Calculated properties

formula  symmetry  method  remark  highest polar longitudinal optical phonon frequency [cm⁻¹]  experiment
tetragonal CaLa2Te4  I-42d  r2SCAN and r2SCAN+rVV10  -  190  -
monoclinic Na(CH4ON2)Cl·H2O  C2  r2SCAN and r2SCAN+rVV10  -  3615  -
monoclinic TlErP2Se6  P21  r2SCAN and r2SCAN+rVV10  -  509  -
CsMnBr3  P63/mmc  r2SCAN+U+rVV10 and HSE06  -  216  -
tetragonal CuMg2InS4  I-42m  r2SCAN  -  402  -
monoclinic TlHPO3  P21/c  r2SCAN  -  2760  -
Cr2VS4  C2/m  r2SCAN and HSE06  -  402  -
monoclinic ZrSe3  P21/m  r2SCAN and r2SCAN+rVV10  -  306  -
AgAsS2  R-3  r2SCAN  -  388  -
tetragonal Ba4TiSb4  P42/nmc  r2SCAN and r2SCAN+rVV10  -  269  -
Zn3BeO4  I-42m  r2SCAN  -  789  -
monoclinic ordered Hf0.5Zr0.5O2  P21  r2SCAN  -  790  -
tetragonal Sr2TeF2  I4/mmm  r2SCAN  -  363  -
La(CN2)F  Cmcm  r2SCAN  -  2214  -
tetragonal MgAl2Te4  I-42m  r2SCAN and r2SCAN+rVV10  -  372  -
cubic carnegieite NaAlSiO4  -  r2SCAN  has imaginary modes  1163  -
orthorhombic AgNi2GaF8  Cmmm  r2SCAN+U and HSE06  -  598  -
tetragonal ordered Mg0.5Zn0.5S  P-4m2  r2SCAN  -  423  -
YAG (Y3Al5O12)  Ia-3d  r2SCAN  -  856  -
monoclinic SrLa2WO7  P21/c  r2SCAN  -  795  -
Cu2GaBS4  I-4  r2SCAN  -  621  -
kappa-AlF3  -  r2SCAN  -  811  -
orthorhombic-I ZrO2  -  r2SCAN  -  798  ZrO2 (fluorite, Fm-3m): zone-centre LO phonon 680 cm⁻¹
monoclinic Ag(C4H4N2)(NO2)  C2/c  r2SCAN and r2SCAN+rVV10  -  3191  -
PbFCl-type BaClF  -  r2SCAN  -  337  -
SrLaAsTe  R3m  r2SCAN and r2SCAN+rVV10  -  197  -
monoclinic Bi2(SO4)3  C2/c  r2SCAN  -  1255  -
monoclinic Sr2ScF7  P21/c  r2SCAN  -  538  -
cubic Ni6PdO8  Fm-3m  r2SCAN+U and HSE06  -  643  -
tetragonal Ruddlesden-Popper Sr3Hf2O7  I4/mmm  r2SCAN  -  752  -
Ag2GeTe3  Cmc21  r2SCAN and r2SCAN+rVV10  -  240  -
monoclinic SrAl4O7  C2/c  r2SCAN  -  1016  -